Simulation summary

* Ta₅N₆ (P6₃/mcm), interstitial manganese (Mnᵢ) diffusion: optB86b-vdW on r²SCAN geometries (remark: not checked against measurements; a lower path may be missing; may be a little too low, as the path may rely on the cell's periodic images) E_m in the (001) plane 3.90 eV, upper bound on the 3D migration barrier 6.32 eV, transition-state solution energy of Mn, highest saddle, vs. elemental bulk Mn 5.86 eV
* diffusion of the pair of substitutional S and a vacancy on Si sites along the (111) twin boundary in MnP-type NiSi: RPBE (remark: not checked against measurements; a lower path may exist) [11̄0] migration barrier 2.36 eV, E_m in the plane, perpendicular to [11̄0] 2.36 eV, lowest-direction migration energy relative to bulk 0.99 eV, migration barrier in the easiest direction minus the bulk's, plus the segregation energy -0.04 eV
* zinc-blende cadmium telluride, interstitial copper (Cuᵢ) diffusion, path: the lowest for long-range travel, charge +1: r²SCAN (remark: not checked against measurements) migration energy barrier 0.44 eV
* hafnium nitride (HfN) (Fm3̄m), vacancy-mediated rhodium diffusion, substitutional on the Hf site, paired with V_Hf: optB86b-vdW on r²SCAN geometries (remark: not checked against measurements; activation energies built on it missed their lab check) 3D migration barrier 2.79 eV, peak energy of the highest impurity–vacancy exchange step, measured from the most strongly bound impurity–vacancy pair 0.91 eV
* diffusion of the pair of substitutional S and a vacancy on Ru sites along the Σ9 (221)[1-10] symmetric tilt grain boundary in CsCl-type RuAl: r²SCAN (remark: not checked against measurements; a path might leave an antisite behind) [11̄0] migration barrier 1.99 eV, [114̄] migration barrier 3.22 eV
* copper (Cu) (Fm3̄m), vacancy-mediated potassium diffusion, substitutional on the Cu site, paired with V_Cu: r²SCAN (remark: not checked against measurements) 3D migration barrier 1.24 eV, peak energy of the highest impurity–vacancy exchange step, measured from the most strongly bound impurity–vacancy pair 1.24 eV, vacancy–solute binding energy, positive for attraction 1.16 eV
* diffusion of the Al self-interstitial along the (112)[1-10] symmetric tilt grain boundary in θ-CuAl2: PBEsol (remark: not checked against measurements; the defect's lowest form includes an antisite, and might come apart; a path might leave an antisite behind; may depend on the cell's width) [111̄] migration barrier 1.07 eV, lowest-direction migration energy relative to bulk 0.20 eV, migration barrier in the easiest direction minus the bulk's, plus the segregation energy -0.90 eV
* Ti₂AlC (P6₃/mmc), interstitial palladium (Pdᵢ) diffusion: optB86b-vdW on r²SCAN geometries (remark: not checked against measurements) E_m in the (001) plane 0.45 eV, upper bound on the 3D migration barrier 7.41 eV, transition-state solution energy of Pd, highest saddle, vs. elemental bulk Pd 0.27 eV